Calculated properties

DFT (r2SCAN) run on Ca8Rh4B in Fd-3m finished: net magnetic moment μ = 0.02 μB per atom
r2SCAN+rVV10 run on Cs3Nb2OCl10 in I4/mmm finished: formation energy from the elements = -2.09 eV per atom
DFT (r2SCAN) run on Sr4Pt2Zn3 in C2/m finished: C11 = 57.1 GPa, C12 = 28.3 GPa, C13 = 21.6 GPa, C22 = 70.3 GPa, C23 = 19.6 GPa, C33 = 47.6 GPa
DFT (r2SCAN) run on ScTiIr in Pnma finished: real part of the dielectric constant at a wavelength of 633 nm = 3.6, absorptive part ε2 of the complex permittivity for 633 nm light = 18
DFT (r2SCAN) run on Sc2RhZn16 in R3m finished: interband contribution to ε2 at 3 eV = 19, interband contribution to ε2 at 5 eV = 7.6
DFT (r2SCAN) run on MgZrAu6 in C2/m finished: EFG Vzz (Mg) = 0.44 ×10²¹ V/m², Mg-site field-gradient asymmetry parameter = 0.12, modulus of the magnesium nuclear quadrupole coupling e²Qq/h = 2.11 MHz, highest Mg NQR frequency = 0.630 MHz, EFG Vzz (Zr) = 2.54 ×10²¹ V/m², Zr-site field-gradient asymmetry parameter = 0.97
DFT (r2SCAN) run on Sc2ZnSi in P2_1/m finished: Drude plasma energy ħΩ_p = 3.25 eV, r.m.s. Fermi speed = 3.26 ×10⁵ m/s, ρλ = 16.1 ×10⁻¹⁶ Ω m², minimum plasma frequency = 2.75 eV, largest principal value of ωp = 3.68 eV, resistivity–mean free path product along the best axis = 12.6 ×10⁻¹⁶ Ω m²
r2SCAN+SOC run on NaAc4AuO8 in Cmmm finished: r2SCAN-calculated gap including spin-orbit effects = 2.17 eV